DFT results

Within r2SCAN+rVV10, Pt2BaSb2 [C2/m] is found to have an interband ε2 (0.5 eV) of 32, an interband ε2 (0.75 eV) of 22, an interband ε2 (1 eV) of 21, an interband ε2 (1.25 eV) of 20, an interband ε2 (1.5 eV) of 18 and an interband ε2 (2 eV) of 13.